Calculated properties

LiMnSe2 in P-6m2 by PBE → net spin moment 1.03 Bohr magnetons per atom
CrF3 in P63/mmc by PBE → net spin moment 0.00 Bohr magnetons per atom
cubic KMgP in P-43m by HSEsol → net spin moment 0.00 Bohr magnetons per atom
hexagonal Cs₂Zn₃As₃ in P-62m by PBE → net spin moment 0.00 Bohr magnetons per atom
trigonal CaBePCl in P-3m1 by r2SCAN+rVV10 → net spin moment 0.00 Bohr magnetons per atom
tetragonal ZrGeTe in P4/nmm by optB86b-vdW → net spin moment 0.00 Bohr magnetons per atom
hexagonal GdAgGe in P6₃mc by r2SCAN → net spin moment 0.00 Bohr magnetons per atom
tetragonal YbHBr in P4/nmm by r2SCAN → net spin moment 0.00 Bohr magnetons per atom
KBF4 in I-4 by r2SCAN → net spin moment 0.00 Bohr magnetons per atom
tetragonal Mg₂SnS₄ in I-4 by r2SCAN → net spin moment 0.00 Bohr magnetons per atom
Cs2AgF6 in Cmc21 by r2SCAN (remark: the magnetic order is undecided) → net spin moment 0.11 Bohr magnetons per atom
triclinic Na₂LiNi₃O₆ in P-1 by r2SCAN+U → net spin moment 0.00 Bohr magnetons per atom
CsMnCrTe2 in Cccm by r2SCAN → net spin moment 0.00 Bohr magnetons per atom
Cr3TeIBr6 in P3m1 by r2SCAN+rVV10 → net spin moment 0.82 Bohr magnetons per atom
tetragonal CsBe₄P₃ in P4/mmm by r2SCAN → net spin moment 0.00 Bohr magnetons per atom
orthorhombic Br (bromine) in Cmcm by r2SCAN+rVV10 → net spin moment 0.00 Bohr magnetons per atom
rhombohedral SnGeSe₂ in R-3m by PBE → net spin moment 0.00 Bohr magnetons per atom
orthorhombic CaMnN₂ in Fdd2 by r2SCAN → net spin moment 0.75 Bohr magnetons per atom
tetragonal WOCl₃ (tungsten oxytrichloride) in P4₂nm by PBE → net spin moment 0.00 Bohr magnetons per atom
orthorhombic ZrTiNi in Cmcm by r2SCAN → net spin moment 0.00 Bohr magnetons per atom
cubic InCr₂O₄ in Fd-3m by r2SCAN → net spin moment 0.95 Bohr magnetons per atom
Nb2W5Co6 in R3m by r2SCAN → net spin moment 0.00 Bohr magnetons per atom
triclinic Na₆Be₂O₅ in P-1 by PBE → net spin moment 0.00 Bohr magnetons per atom
Mn3Fe5 in P4/mmm by r2SCAN → net spin moment 2.06 Bohr magnetons per atom
rhombohedral GaAlN₂ in R-3m by r2SCAN → net spin moment 0.00 Bohr magnetons per atom
Na2Co3Sb2O7 in P3 by r2SCAN+U → net spin moment 0.00 Bohr magnetons per atom
hexagonal GdZn₃P₃ in P6₃/mmc by r2SCAN (remark: the magnetic order is undecided) → net spin moment 0.00 Bohr magnetons per atom
CdHfBr6 in R3 by HSE06+D3 → net spin moment 0.00 Bohr magnetons per atom
tetragonal KLaMn₂O₆ in P4/mmm by r2SCAN → net spin moment 0.00 Bohr magnetons per atom
BiHg3Se4Cl in P63mc by r2SCAN+D4 → net spin moment 0.00 Bohr magnetons per atom
rhombohedral NaInSe₂ in R-3m by r2SCAN+rVV10 → net spin moment 0.00 Bohr magnetons per atom
triclinic LiBaLaWO₆ in P1 by HSE06 → net spin moment 0.00 Bohr magnetons per atom